| compound | space group | system | method | remark | result |
|---|---|---|---|---|---|
| BaP4Te2 | Pnma | Te vacancy, site 4c at 0.44 0.25 0.44 | DD-RSH-CAM | - | trap level E_t − E_v (1+/0) 0.23 eV; trap depth E_c − E_t (1+/0) 1.49 eV; trap level E_t − E_v (0/2-) 1.41 eV; trap depth E_c − E_t (0/2-) 0.31 eV |
| Mg2GeO4 | Pnma, No. 62 | Ge-on-Mg antisite defect (Ge_Mg), Wyckoff position 4c at (0.22, 0.25, 0.49), growth conditions giving the defect its lowest formation energy | r2SCAN with HSE06 band edges | further charges may be stable | defect formation energy ΔH_D,q (q = +2, E_F = E_V) -5.12 eV; defect formation energy ΔH_D,q (q = +1, E_F = E_V) -1.20 eV; defect formation energy ΔH_D,q (q = 0, E_F = E_V) 2.27 eV |
| SrNi2(PO4)2(0 1 -1) surface | P-1, No. 2 | terminated by O over O and O, from the bulk band edges | HSE06 | - | ionization potential 7.76 eV |
| MgZnSe2 | R3m, No. 160 | F at the Se position (F_Se), position 3a, x/a = 0, y/b = 0, z/c = 0.62 | r2SCAN+rVV10 with HSE06 band edges | further charges may be stable | trap level E_t − E_v (1+/1-) 2.45 eV; trap depth E_c − E_t (1+/1-) 0.32 eV |
| Cu2MoO4(0 0 1) surface | Fddd, No. 70 | terminated by Cu over 2 O | r²SCAN | - | isotropic part of the surface stress tensor (positive for tension) 0.2 N/m |
| EuUI6(0 0 1) surface | C2/c, No. 15 | terminated by 3 I over EuU | r2SCAN+rVV10 | - | out-of-plane displacement of outer iodine atoms (positive away from the slab centre) 0.00 Å |
| Li2(BH4)(NH2) | R-3 | (11-20) surface, ending in H over 2 H and Li | r²SCAN | - | E − E_VBM of occupied surface states 0.53 eV; isotropic part of the surface stress tensor (positive for tension) -0.1 N/m |
| TaSbO5 | C2/c | random alloy | r²SCAN | - | cell volume per atom 11.8 Å³ per atom |
| WMoS4 | P-6m2, No. 187 | small electron polaron | r2SCAN+rVV10 | no self-trapped carrier was found | trapping energy 0.00 eV |
| CdInPSe | R3m, No. 160 | P monovacancy (V_P) | HSE06 | further charges may be stable | trap level E_t − E_v (3+/1+) 0.53 eV; trap depth E_c − E_t (3+/1+) 0.83 eV; trap level E_t − E_v (1+/1-) 1.07 eV; trap depth E_c − E_t (1+/1-) 0.29 eV |
| stannite-type Cu2CdSnTe4 | - | Cr at the Sn position (Cr_Sn) | r2SCAN+rVV10 with HSE06 band edges | - | trap level E_t − E_v (0/1-) 0.54 eV; trap depth E_c − E_t (0/1-) 0.16 eV |
| Fe3PdN | Pm-3m | (110) surface, ending in FePdN over 2 Fe | r²SCAN | - | E_vac − E_F 4.23 eV |